Calculated properties

r2SCAN+rVV10 run on (110)-oriented 180° domain wall in tetragonal KNbO₃, equibiaxial strain of -1% transverse to the polar axis (remark: not checked against measurements; the path didn't fully converge) finished: activation energy per unit area for moving the entire domain wall one step = 62.1 mJ/m²
HSE06 on r2SCAN+rVV10 geometries run on (100)-oriented 180° domain wall in tetragonal PbTiO₃, with a and b clamped to SrTiO3 (remark: not checked against measurements; may not be converged with the cell's length) finished: activation energy per unit area for moving the entire domain wall one step = 104.1 mJ/m²
LDA on r2SCAN+rVV10 geometries run on (110)-oriented 180° domain wall in tetragonal BaTiO₃, equibiaxial strain of -2% transverse to the polar axis (remark: not checked against measurements; may not be converged with the cell's length) finished: activation energy per unit area for moving the entire domain wall one step = 78.1 mJ/m²
r2SCAN run on 180° ferroelectric domain wall lying in the (10-10) plane of wurtzite BN, IDB* wall with zigzag geometry (remark: not checked against measurements; the path didn't fully converge) finished: activation energy per unit area for moving the entire domain wall one step = 1614.5 mJ/m²
HSE06 on r2SCAN+rVV10 geometries run on the 180° domain wall on (100) in polar orthorhombic (Pca21) Hf0.75Zr0.25O2, with the tetragonal pattern kept and the polar layers shifted by half a cell, cations ordered with one Zr in each 12-atom cell (remark: not checked against measurements; no true barrier, as the top lies below an end in this method) finished: areal energy barrier for the whole domain wall to move by one step, oxygen not leaving its cation tetrahedron = -4.2 mJ/m²